Calculated properties

According to GGA-PBEsol, Be/Sn co-doped rocksalt AlN with 16.7% Be and 16.7% Sn on the cation sites (stress-free, one quasi-random Al32Be8Sn8N48 cell) (remark: not checked against measurements) has a lattice parameter a of 4.148 Å.